At the r²SCAN+rVV10 level, aniline adsorbed on clean (100) surface of TiN (surface cell area 1.16 nm²) shows a shortest distance from the molecule's N to the surface's Ti of 2.37 Å and a net Bader charge of the adsorbed molecule of -0.05 e. According to r²SCAN+rVV10, tetrakis(dimethylamido)titanium adsorbed on non-crystalline TiO$_2$ with 4.1 surface OH groups per square nanometer (surface cell area 1.46 nm²) (remark: one patch of a glass that a learned potential made) has a shortest distance from the molecule's N to the surface's Ti of 2.21 Å, a shortest distance from the molecule's Ti to the surface's O of 2.16 Å, an elongation of the molecule's most stretched Ti-N bond on adsorption of 10 % and a net Bader charge of the adsorbed molecule of 0.29 e.